{"formula": "Mn2Al5Ge5", "sg": "Cmcm", "xc": "r²SCAN", "average QTAIM charge of Mn [e]": 0.16, "average QTAIM charge of Al [e]": 1.45, "average QTAIM charge of Ge [e]": -1.52}
{"formula": "Ca3Cu", "sg": "Pnma", "xc": "r²SCAN", "average QTAIM charge of Ca [e]": 1.02, "average QTAIM charge of Cu [e]": -3.07}
{"formula": "SrCu2GeS4", "sg": "P3221", "xc": "r²SCAN", "average QTAIM charge of Sr [e]": 1.58, "average QTAIM charge of Cu [e]": 0.50, "average QTAIM charge of Ge [e]": 1.38, "average QTAIM charge of S [e]": -0.99}
{"formula": "Tl3PbIn3Br8", "sg": "R-3m", "xc": "r²SCAN+rVV10", "average QTAIM charge of Tl [e]": 0.67, "average QTAIM charge of Pb [e]": 1.20, "average QTAIM charge of In [e]": 0.73, "average QTAIM charge of Br [e]": -0.67}
{"formula": "LaPd6Sn4", "sg": "P-6m2", "xc": "r²SCAN", "average QTAIM charge of La [e]": 1.56, "average QTAIM charge of Pd [e]": -0.53, "average QTAIM charge of Sn [e]": 0.41}
{"formula": "Y2Ni3AuSn4", "sg": "P-4m2", "xc": "r²SCAN", "average QTAIM charge of Y [e]": 1.72, "average QTAIM charge of Ni [e]": -0.65, "average QTAIM charge of Au [e]": -1.09, "average QTAIM charge of Sn [e]": -0.10}
{"formula": "ScTiSb", "sg": "P4/nmm", "xc": "r²SCAN", "average QTAIM charge of Sc [e]": 1.42, "average QTAIM charge of Ti [e]": 0.65, "average QTAIM charge of Sb [e]": -2.07}
{"formula": "C12H10O4S2", "sg": "P-1", "xc": "r²SCAN+rVV10", "average QTAIM charge of C [e]": 0.28, "average QTAIM charge of H [e]": 0.08, "average QTAIM charge of O [e]": -1.19, "average QTAIM charge of S [e]": 0.28}
{"formula": "La4CoPd", "sg": "C2/c", "xc": "r²SCAN", "average QTAIM charge of La [e]": 0.87, "average QTAIM charge of Co [e]": -1.68, "average QTAIM charge of Pd [e]": -1.80}
{"formula": "Ca4Te3", "sg": "R-3m", "xc": "r²SCAN+rVV10", "average QTAIM charge of Ca [e]": 1.14, "average QTAIM charge of Te [e]": -1.52}
{"formula": "Rb2MoS3", "sg": "P-1", "xc": "r²SCAN+rVV10", "average QTAIM charge of Rb [e]": 0.83, "average QTAIM charge of Mo [e]": 1.34, "average QTAIM charge of S [e]": -1.00}
{"formula": "Sr2Rh", "sg": "Pnma", "xc": "r²SCAN", "average QTAIM charge of Sr [e]": 1.13, "average QTAIM charge of Rh [e]": -2.26}